Computed values

compound  case  functional  nearest-neighbor distance from adsorbate Cu to surface Cu [Å]  shortest interfacial Cu–Al bond, adsorbate Cu to surface Al [Å]  shortest interfacial N–Al bond, adsorbate N to surface Al [Å]  longest carbon-carbon bond length in the adsorbate [Å]  adsorbate Cu–N bond length [Å]  d_max(C-N) within the adsorbate [Å]
Cu(iPr-amd) adsorbed on Al-terminated θ-CuAl2(001)  iPr-amd: N,N'-diisopropylacetamidinate  rev-vdW-DF2  2.33  2.52  1.97  1.53  1.91  1.48